Relaxed structures from a DFT study of W on Hf's site near the interface of amorphous HfO2 on monolayer WSe2

They can include metastable forms and reference structures, such as a clean host or a free molecule. Learned potentials proposed many of the starting structures, and made any amorphous part.

A periodic cell (H16Hf99O208Se64W33, charge -2), relaxed in HSE06+D3(BJ):
420
Lattice="13.1978 11.4296 0 -13.1978 11.4296 0 0 0 20.1295" pbc="T T T"
Se -4.544 6.431 1.546
Se 8.665 12.12 1.541
Se 6.985 14.975 1.531
Se -2.863 3.54 1.553
Se 0.401 3.543 1.603
Se 3.664 3.524 1.639
Se -1.228 6.4 1.584
Se 2.037 6.407 1.618
Se 5.295 6.395 1.602
Se -9.549 9.307 1.618
Se -6.188 9.298 1.587
Se -2.878 9.283 1.58
Se 0.399 9.267 1.595
Se 3.657 9.292 1.617
Se 6.992 9.278 1.571
Se 10.31 9.271 1.581
Se -11.174 12.114 1.639
Se -4.536 12.124 1.57
Se -1.24 12.126 1.593
Se 2.025 12.115 1.612
Se 5.321 12.143 1.59
Se 11.966 12.127 1.597
Se -7.875 12.153 1.633
Se -6.22 14.972 1.578
Se -2.875 14.971 1.57
Se 0.395 14.972 1.589
Se 3.659 14.954 1.602
Se -4.557 17.847 1.559
Se -1.243 17.834 1.578
Se 2.026 17.846 1.597
Se 5.296 17.84 1.565
Se 0.391 20.701 1.602
W -1.256 2.599 3.25
W -6.204 5.458 3.17
W -2.898 5.451 3.198
W -7.868 8.335 3.2
W -4.54 8.328 3.212
W -1.252 8.307 3.237
W 5.329 8.334 3.216
W 8.644 8.323 3.211
W -6.187 11.194 3.238
W -2.895 11.178 3.24
W 7.008 11.19 3.204
W 10.297 11.179 3.226
W -4.538 14.032 3.213
W -1.254 14.026 3.248
W 5.346 14.05 3.226
W 8.657 14.034 3.179
W -6.201 16.887 3.211
W -2.901 16.884 3.212
W 0.38 16.882 3.24
W 3.664 16.871 3.228
W -1.256 19.734 3.241
W 2.021 2.584 3.286
W 3.662 5.443 3.266
W 0.386 5.451 3.255
W 2.036 8.317 3.259
W -12.815 11.161 3.282
W -9.517 11.179 3.288
W 0.39 11.164 3.265
W 3.684 11.181 3.263
W 2.029 14.014 3.264
W -7.856 14.05 3.272
W 2.032 19.746 3.259
Se -4.561 6.401 4.829
Se 5.346 6.419 4.846
Se 7.03 15.001 4.828
Se 5.343 17.84 4.809
Se 3.67 3.547 4.923
Se -2.926 3.564 4.864
Se 0.37 3.558 4.923
Se -1.278 6.401 4.891
Se 2.018 6.418 4.907
Se -9.494 9.25 4.903
Se -6.203 9.266 4.863
Se -2.903 9.264 4.888
Se 0.384 9.254 4.913
Se 3.699 9.271 4.904
Se 6.994 9.284 4.86
Se 10.284 9.27 4.881
Se -11.171 12.11 4.949
Se -7.826 12.144 4.923
Se -4.538 12.142 4.889
Se -1.258 12.126 4.911
Se 2.038 12.114 4.927
Se 5.376 12.147 4.879
Se 8.647 12.148 4.858
Se 11.92 12.128 4.912
Se -6.161 14.999 4.867
Se -2.911 14.994 4.88
Se 0.383 14.988 4.906
Se 3.688 14.977 4.894
Se -4.553 17.844 4.855
Se -1.271 17.83 4.894
Se 2.024 17.829 4.886
Se 0.38 20.676 4.924
H -7.453 6.804 7.027
H 5.3 6.997 7.051
H -4.716 7.07 7.303
O -7.725 14.931 7.322
O 5.582 15.011 7.33
H 2.658 16.898 7.373
H 2.346 5.159 7.609
O 3.173 5.654 7.623
H 0.319 11.616 7.588
O 3.423 17.415 7.641
H -4.842 18.131 7.63
H 0.169 0.211 7.698
O 0.081 10.686 7.719
O -2.376 2.538 7.818
O 3.938 12.706 7.809
O 0.91 13.41 7.764
O -2.227 13.93 7.837
O 0.772 1.974 7.875
O -7.211 6.497 7.906
O -0.083 22.151 7.866
O 5.258 6.846 8.006
O -4.793 7.755 7.975
O 3.485 9.245 7.994
O -9.969 9.312 7.967
O 8.25 7.439 8.236
Hf -7.286 13.2 8.19
Hf 5.77 13.25 8.2
O -9.217 12.409 8.338
O 7.718 12.484 8.289
O -0.103 4.933 8.364
O -0.067 16.438 8.406
O 1.102 7.665 8.47
O -5.274 12.858 8.536
O 1.028 19.166 8.541
Hf -0.476 14.549 8.602
Hf -0.679 3.093 8.708
Hf 4.808 4.725 8.727
Hf 3.114 7.482 8.746
O 6.103 9.669 8.699
Hf 4.96 16.234 8.744
O -1.279 8.511 8.845
O -2.568 6.257 8.897
Hf 3.008 19.038 8.944
O -7.179 11.194 8.995
Hf 2.452 13.18 8.981
O -1.382 19.92 8.97
Hf -10.927 13.208 9.136
Hf 9.598 13.191 9.124
O -2.56 17.643 9.126
Hf 0.585 9.571 9.22
O 3.199 15.158 9.203
O 3.154 3.632 9.292
Hf -3.176 8.14 9.318
Hf -9.112 10.464 9.315
Hf -0.432 6.585 9.447
Hf -3.242 13.483 9.39
Hf 0.412 21.01 9.354
Hf -6.356 7.566 9.495
Hf 6.491 7.805 9.496
O -8.087 8.608 9.525
Hf -0.433 18.03 9.546
Hf -3.266 19.474 9.488
W 4.34 10.014 9.59
O 2.173 11.191 9.615
O 8.805 15.039 9.601
O 9.633 11.122 9.69
O -4.398 15.218 9.71
Hf 7.46 10.976 9.783
O -11.198 11.26 9.767
O -3.326 11.324 9.757
O 5.525 11.748 9.768
O -7.439 14.369 9.78
O 5.768 14.505 9.793
O -5.017 9.224 9.861
Hf -5.374 11.245 9.909
O 6.212 5.666 10
O 8.148 9.013 10.044
O 3.747 6.015 10.25
O -1.397 12.782 10.245
O 11.415 12.909 10.183
O 0.854 14.369 10.205
O 6.43 17.051 10.157
O 3.957 17.563 10.188
O 0.801 2.854 10.304
O 2.566 8.832 10.295
O -1.844 15.056 10.326
O 2.335 20.383 10.445
O -1.627 3.92 10.498
Hf -3.243 5.137 10.519
O 1.463 17.626 10.649
O 1.262 6.046 10.704
O -4.348 7.023 10.715
Hf -3.159 16.553 10.797
O -0.06 10.696 10.888
Hf 2.311 15.844 10.942
Hf 2.255 4.354 11.031
O 0.027 8.194 10.988
O 8.233 12.809 10.96
Hf -5.879 14.7 11.033
O -0.271 22.208 11.01
O 3.01 13.187 11.072
Hf 7.306 14.691 11.057
O -0.055 19.612 11.117
O -1.699 6.339 11.238
O -2.671 9.056 11.167
O -4.852 12.869 11.164
O -10.21 13.169 11.197
O -4.04 18.404 11.179
Hf 10.962 11.215 11.303
O -2.67 20.484 11.304
O -8.923 10.736 11.417
Hf -1.987 11.132 11.359
O -1.392 17.481 11.396
O 3.967 10.671 11.499
O 6.386 7.756 11.597
O -6.715 7.855 11.637
O 7.079 10.429 11.739
O -6.119 10.505 11.699
Hf 1.825 11.272 11.697
Hf 5.121 6.046 11.824
Hf -0.535 14.089 11.789
Hf 5.212 17.558 11.841
Hf -0.598 2.733 11.892
Hf 1.782 7.731 11.888
Hf -11.532 11.204 11.879
O -4.355 4.37 12.051
Hf -4.678 8.773 12.075
Hf 1.756 19.239 12.063
Hf 8.457 8.752 12.191
O -4.266 15.601 12.229
Hf 4.435 12.668 12.345
O 3.783 16.121 12.286
O 3.759 4.559 12.374
O -6.937 13.373 12.368
O 6.308 13.394 12.39
O 0.908 15.591 12.409
O -6.755 15.987 12.381
O 0.905 4.133 12.529
O 3.777 7.71 12.482
Hf 5.222 9.341 12.46
Hf -8.826 12.676 12.503
O 6.323 15.924 12.532
O 3.843 19.261 12.472
Hf -1.397 7.741 12.571
Hf -7.864 9.368 12.591
Hf -1.512 19.152 12.615
O -1.965 12.731 12.695
O 0.744 12.721 12.688
O 11.226 12.746 12.702
O 0.706 1.287 12.827
O 1.528 9.597 12.898
O -3.821 10.687 12.89
O 9.388 10.697 12.92
Hf 7.632 11.948 13.109
O 1.407 20.984 13.079
Hf -5.567 11.958 13.16
O -1.479 15.197 13.249
O 0.531 7.139 13.397
O -1.221 9.709 13.436
O 2.969 11.735 13.393
O -1.358 3.728 13.482
O -3.32 8.101 13.484
O 5.574 11.271 13.52
O -10.265 11.611 13.46
O 0.46 18.491 13.474
O -7.59 11.295 13.632
O 7.053 8.917 13.732
O -5.926 8.97 13.732
O 8.592 13.689 13.712
O -3.475 19.626 13.714
O -1.189 20.841 13.774
O -4.701 13.671 13.911
O 3.785 13.982 13.868
Hf -5.405 15.665 13.925
Hf 7.906 15.685 13.89
O 5.13 6.235 14.039
O -9.535 13.907 14.045
Hf -0.065 16.514 14.021
O 5.361 17.807 14.009
O -5.088 6.246 14.14
O -1.621 6.265 14.105
O -1.851 17.691 14.088
Hf 0.16 5.107 14.24
Hf -2.711 13.892 14.21
O -5.268 17.658 14.153
Hf -2.663 2.393 14.28
Hf 4.446 15.823 14.314
Hf 1.955 13.173 14.4
Hf 4.149 4.389 14.463
O 2.504 5.607 14.574
O -8.282 9.006 14.619
O 4.641 9.011 14.59
Hf -11.33 12.987 14.561
O 2.875 17.03 14.568
Hf 0.516 9.767 14.666
Hf -2.854 10.046 14.734
O 0.615 14.63 14.811
Hf 10.347 9.965 14.869
O 0.735 3.204 15.004
Hf 6.493 7.534 15.047
O -7.072 15.259 14.996
O -3.578 4.207 15.102
Hf -3.308 6.497 15.137
Hf -6.414 7.57 15.102
O 7.596 11.399 15.084
O 6.35 15.348 15.083
O -3.615 15.739 15.138
Hf 0.453 20.814 15.091
Hf 3.305 7.369 15.175
O -5.539 11.376 15.15
O -2.916 12.1 15.19
Hf -3.509 17.964 15.201
Hf 3.654 18.72 15.216
O 10.261 12.051 15.268
O 1.329 11.428 15.351
Hf 5.528 10.755 15.479
O -11.91 11.252 15.532
Hf -7.582 10.746 15.585
O 1.713 8.563 15.701
O 2.285 20.099 15.713
O -1.097 10.378 15.836
O -2.893 8.363 15.922
O -0.107 16.675 16.036
O -1.154 21.776 16.034
O -1.747 14.079 16.066
O -2.838 19.701 16.121
O -1.703 2.562 16.159
O -0.117 5.237 16.308
O 4.989 7.13 16.329
O -7.852 7.082 16.388
O 7.852 7.092 16.435
O 2.297 13.604 16.419
O -5.059 6.997 16.501
O 4.296 15.414 16.465
O 2.308 2.083 16.569
O 4.151 4.066 16.57
O -6.557 9.389 16.648
O 6.479 9.398 16.602
O -7.155 12.611 16.65
O 6.028 12.556 16.633
O 0.059 19.376 16.648
O 3.948 11.124 16.769
Hf 0.192 14.73 16.836
O -9.161 11.094 16.877
Hf -4.884 12.215 16.929
Hf 8.232 12.154 16.925
O 8.131 14.229 16.879
O -5.106 14.298 16.859
Hf 0.185 3.237 17.012
O -2.91 5.692 16.975
O 2.748 6.685 17.018
O 9.547 10.542 17.01
O -3.463 10.615 16.998
Hf -1.779 12.023 17.012
Hf -7.059 14.783 16.985
Hf 11.402 11.972 17.121
Hf 6.219 14.861 17.069
O 3.114 18.034 17.053
O -3.335 17.268 17.166
Hf -3.155 3.64 17.277
O -0.611 7.977 17.337
Hf -3.146 15.192 17.278
Hf 1.927 11.658 17.358
Hf -11.26 11.597 17.486
O 0.079 12.691 17.516
O 0.063 1.173 17.658
Hf -2.429 8.918 17.825
Hf -0.645 17.71 17.788
Hf 1.879 19.474 17.768
Hf 1.448 8.01 17.863
O -3.22 13.106 17.93
O -6.827 16.588 17.889
O 9.915 13.005 17.981
Hf 3.211 14.634 18.006
O 6.537 16.554 18.026
Hf -2.773 20.343 18.021
Hf 3.184 3.133 18.143
Hf -0.983 6.046 18.099
Hf 4.56 6.483 18.137
O -1.322 15.688 18.061
O 1.349 10.004 18.232
Hf -5.19 17.786 18.247
Hf 4.911 17.882 18.208
O -1.37 4.001 18.28
O 1.417 15.316 18.259
Hf -4.685 6.613 18.384
Hf -8.116 11.98 18.449
Hf 5.031 11.979 18.373
O 1.485 21.363 18.355
O 1.379 3.727 18.484
O 7.252 11.409 18.526
O -5.865 11.496 18.512
Hf -6.207 9.442 18.605
Hf 6.819 9.383 18.562
O -1.408 10.557 18.602
O 5.206 14.028 18.632
O -7.984 14.057 18.648
O -4.341 8.682 18.674
H -0.448 10.422 18.721
O 11.561 10.522 18.74
O 3.072 12.644 18.729
O 8.656 8.341 18.781
O 0.921 18.118 18.828
O -1.83 18.881 18.831
O -4.163 4.599 18.928
O -2.559 7.119 18.897
O 6.248 7.446 18.872
O -6.576 7.465 18.947
O 3.428 8.05 18.931
O -10.067 12.584 18.86
O 3.773 19.504 18.921
O 0.692 6.593 19.019
O -4.327 15.955 18.965
H -0.725 21.763 19.001
O 3.688 16.433 19.114
O 3.53 5.016 19.163
H -9.003 8.915 19.214
H 3.892 8.878 19.178
O 5.098 10.138 19.179
H 2.793 16.806 19.194
H 2.609 5.301 19.303
O -7.949 10.19 19.291
H 8.363 15.539 19.41
H -4.841 15.357 19.514
